When Cu2SnBr6 in R-3 (at 4 GPa) is calculated with HSE06+D3, the calculated band gap is 1.78 eV.
When InAu2AsS4 in P1 (at 4 GPa) is calculated with PBEsol, the volume is 19.9 Å³/atom.
We ran PBEsol on Sn2Si3C4Ge in P3m1 and found that its elastic Debye temperature is 531.3 K.
When PbTa2O6 in P4/mmm (+2.25% uniaxial strain along [001]) is calculated with r²SCAN+rVV10, the energy relative to the unstrained cell is 6.518 meV/atom and the uniaxial stress, positive in tension is 6.405 GPa.
When Sc2HfAu in P4/mmm is calculated with PBEsol, the density of states within about 0.2 eV of the Fermi level is 1.111 states/eV per atom, the mean Fermi velocity is 2.803 10⁵ m/s, the shear modulus (Hill average) is 35.23 GPa, the Young's modulus (Hill average) is 93.64 GPa, the elastic constant C11 is 157.6 GPa and the elastic constant C12 is 47.95 GPa.
We ran LDA on Na2SrI4 in C2/m and found that its volume is 36.6 Å³/atom.
When NaYRuH6 in F-43m (-2.4% biaxial strain in the (111) plane) is calculated with r2SCAN (remark: without LO-TO splitting), the highest zone-center phonon frequency is 1908 cm-1.
We ran MS0 on Zr2AgIn in Cmmm (on the lattice of Zr2ZnIn) and found that its density of states within about 0.2 eV of the Fermi level is 0.928 states/eV per atom and its mean Fermi velocity is 4.027 10⁵ m/s.
When Ba2MgCdAu4Zn4 in C2/m (on the lattice of Ba2MgInAu4Zn4) is calculated with vdW-DF3-opt1, the calculated band gap is 0.00 eV.
We ran N12 on CaInP in P3m1 and found that its calculated band gap is 0.61 eV.
When Mg3Te2Se in Immm is calculated with HSE06 (remark: without LO-TO splitting), the highest zone-center phonon frequency is 228 cm-1.
When Nb2CoIr in P4/mmm is calculated with HSE12s, the volume is 14.8 Å³/atom.
We ran PBEsol on Ti2Nb3 in R-3m and found that its bulk modulus is 154 GPa.
When Zr4CuRh in P4/mmm is calculated with r2SCAN, the volume is 19.4 Å³/atom.
We ran LDA on CaBi in P63/mmc and found that its volume is 32.4 Å³/atom.
We ran DD-r²SCANH on Na2TaBiO6 in R3 (+0.8% biaxial strain in the (0001) plane) and found that its calculated band gap is 3.19 eV.